DFT results

With ωB97M-V/SMD//B3LYP-D4, we obtain for the third transition state in the aqueous cleavage of the Si-O bond of SiF3-OHf(OH)3 (a cluster model of a silicate of Hf) by OH⁻ (3 further explicit waters, etchant at 1 mol/L, associative path; at this point: Si-O forms and H transfer) a Wiberg bond order (WBO) of the silicon–oxygen bond to the leaving group of 0.55, a central Si atomic charge (IAO) of 2.00 e, a leaving O atom charge (IAO) of -0.84 e and a Si-O Wiberg bond order (forming bond) of 0.05.
Calculations on the second transition state in the aqueous cleavage of the Si-O bond of Si(C(CH3)3)(OH)2-OSiH3 (a cluster model of a low-k film or a silane's monolayer) by acid hydrolysis with H3O⁺ (3 further explicit waters, etchant at 1 mol/L, associative path; at this point: Si-O breaks) with ωB97M-V/SMD//B3LYP-D4 yield a Wiberg bond order (WBO) of the silicon–oxygen bond to the leaving group of 0.23, a central Si atomic charge (IAO) of 1.77 e and a leaving O atom charge (IAO) of -0.85 e.
With ωB97M-V/SMD//B3LYP-D4, we obtain for the first transition state in the aqueous cleavage of the Si-O bond of Si(NH2)(OH)2-OSiH3 (a cluster model of silicon oxynitride) by two HF (3 further explicit waters, etchant at 1 mol/L, its parts already together, associative path; at this point: Si-F forms and 2 H transfers) a Wiberg bond order (WBO) of the silicon–oxygen bond to the leaving group of 0.74, a central Si atomic charge (IAO) of 1.91 e, a leaving O atom charge (IAO) of -1.01 e and a Si-F Wiberg bond order (forming bond) of 0.17.
With ωB97M-V/SMD//B3LYP-D4, we obtain for the second intermediate in the aqueous cleavage of the Si-O bond of Si(OH)3-OC(O)CH3 (a cluster model of deposited SiO2) by water (helped by H3PO4) (3 further explicit waters, etchant at 1 mol/L, associative path; at this point: adduct) a Wiberg bond order (WBO) of the silicon–oxygen bond to the leaving group of 0.43, a central Si atomic charge (IAO) of 1.88 e and a leaving O atom charge (IAO) of -0.63 e.
Calculations on the 2nd TS of Si-O scission in SiO2 wet etching (etchant H3PO4, water solvent, cluster model Si(OH)3-OSi(OH)3) (no further explicit waters, etchant at 1 mol/L, associative path; at this point: Si-O breaks) with ωB97M-V/SMD//B3LYP-D4 (remark: the vibrations don't confirm a saddle) yield a Wiberg bond order (WBO) of the silicon–oxygen bond to the leaving group of 0.27, a central Si atomic charge (IAO) of 1.91 e and a leaving O atom charge (IAO) of -0.83 e.
With ωB97M-V/SMD//B3LYP-D4, we obtain for the second intermediate in the aqueous cleavage of the Si-O bond of SiF-O at a corner of the prism Si6O9, on the edge between its two triangles, whose other corners bear H (a cluster model of SiO2) by acid hydrolysis with H3O⁺ (3 further explicit waters, etchant at 1 mol/L, associative path; at this point: adduct) a Wiberg bond order (WBO) of the silicon–oxygen bond to the leaving group of 0.61, a central Si atomic charge (IAO) of 1.88 e and a leaving O atom charge (IAO) of -1.00 e.
Calculations on the reaction intermediate for Si–O bond cleavage by HF2⁻ in the SiO2 cluster model Si(OH)2F-OSiH3 in aqueous solution (1 further explicit water, etchant at 1 mol/L, associative path; at this point: adduct) with ωB97M-V/SMD//B3LYP-D4 yield a Wiberg bond order (WBO) of the silicon–oxygen bond to the leaving group of 0.67, a central Si atomic charge (IAO) of 1.95 e and a leaving O atom charge (IAO) of -1.03 e.
With ωB97M-V/SMD//B3LYP-D4, we obtain for the third transition state for Si–O bond cleavage in SiF3-OSi(OH)3 (SiO2 cluster model) by H3PO4 in water (6 further explicit waters, etchant at 1 mol/L, associative path; at this point: H transfer) a Wiberg bond order (WBO) of the silicon–oxygen bond to the leaving group of 0.49, a central Si atomic charge (IAO) of 1.94 e and a leaving O atom charge (IAO) of -0.93 e.
With ωB97M-V/SMD//B3LYP-D4, we obtain for the INT3 species formed when aqueous HF cleaves the Si-O bond of the SiO2 cluster model SiF3-OSiH3 (6 further explicit waters, etchant at 1 mol/L, associative path; at this point: adduct) a Wiberg bond order (WBO) of the silicon–oxygen bond to the leaving group of 0.41, a central Si atomic charge (IAO) of 1.99 e and a leaving O atom charge (IAO) of -0.85 e.
With ωB97M-V/SMD//B3LYP-D4, we obtain for the second transition state for cleavage of the Si–O bond in the SiO2 cluster model SiF3-OSiH3 by HF2⁻ in water (no further explicit waters, etchant at 1 mol/L, associative path; at this point: Si-F forms and H transfer) a Wiberg bond order (WBO) of the silicon–oxygen bond to the leaving group of 0.45, a central Si atomic charge (IAO) of 2.03 e, a leaving O atom charge (IAO) of -0.93 e and a Si-F Wiberg bond order (forming bond) of 0.22.
Calculations on the second transition state in the aqueous cleavage of the Si-O bond of Si(OH)3-OH by F⁻ (6 further explicit waters, etchant at 1 mol/L, associative path; at this point: Si-O breaks and 2 H transfers) with ωB97M-V/SMD//B3LYP-D4 yield a Wiberg bond order (WBO) of the silicon–oxygen bond to the leaving group of 0.30, a central Si atomic charge (IAO) of 1.92 e and a leaving O atom charge (IAO) of -0.78 e.
Calculations on the fourth transition state in the aqueous cleavage of the Si-O bond of Si(OH)F2-OH by water (helped by H3PO4) (3 further explicit waters, etchant at 1 mol/L, associative path; at this point: Si-O breaks) with ωB97M-V/SMD//B3LYP-D4 yield a Wiberg bond order (WBO) of the silicon–oxygen bond to the leaving group of 0.08, a central Si atomic charge (IAO) of 2.05 e and a leaving O atom charge (IAO) of -0.79 e.
With ωB97M-V/SMD//B3LYP-D4, we obtain for the second transition state in the aqueous cleavage of the Si-O bond of SiF-O at a bridgehead of the cage Si(OSiH2O)3SiH (a cluster model of SiO2) by H3PO4 (3 further explicit waters, etchant at 1 mol/L, associative path; at this point: Si-O breaks and H transfer) a Wiberg bond order (WBO) of the silicon–oxygen bond to the leaving group of 0.41, a central Si atomic charge (IAO) of 1.92 e and a leaving O atom charge (IAO) of -0.92 e.
Calculations on the transition state in the aqueous cleavage of the Si-O bond of SiH2(GeH3)-OH (a cluster model of SiGe) by H3PO4 (3 further explicit waters, etchant at 1 mol/L, direct path with no adduct; at this point: Si-O forms, Si-O breaks and 3 H transfers) with ωB97M-V/SMD//B3LYP-D4 yield a Wiberg bond order (WBO) of the silicon–oxygen bond to the leaving group of 0.66, a central Si atomic charge (IAO) of 0.87 e, a leaving O atom charge (IAO) of -0.87 e and a Si-O Wiberg bond order (forming bond) of 0.08.
With ωB97M-V/SMD//B3LYP-D4, we obtain for the third transition state in the aqueous cleavage of the Si-O bond of SiF3-OAl(OH)3⁻ (a cluster model of a silicate of Al) by acid hydrolysis with H3O⁺ (3 further explicit waters, etchant at 1 mol/L, associative path; at this point: Si-O breaks) a Wiberg bond order (WBO) of the silicon–oxygen bond to the leaving group of 0.07, a central Si atomic charge (IAO) of 2.10 e and a leaving O atom charge (IAO) of -0.95 e.
Calculations on the first intermediate in the cleavage of the Si–O bond of the SiO2 cluster model Si(OSiH3)2(OCH3)-OSiH3 by H3PO4 in aqueous solution (3 further explicit waters, etchant at 1 mol/L, associative path; at this point: adduct) with ωB97M-V/SMD//B3LYP-D4 yield a Wiberg bond order (WBO) of the silicon–oxygen bond to the leaving group of 0.67, a central Si atomic charge (IAO) of 1.85 e and a leaving O atom charge (IAO) of -0.99 e.